DFT results

According to DFT-PBEsol, monoclinic ordered Mg$_{0.5}$Zn$_{0.5}$O [C2/m] (remark: without LO-TO splitting) has a highest phonon wavenumber at q = 0 (without LO–TO splitting) of 534 cm⁻¹.
At the DFT-PBEsol level, TiSiC2 [P63mc] (remark: without LO-TO splitting) shows a highest phonon wavenumber at q = 0 (without LO–TO splitting) of 796 cm⁻¹.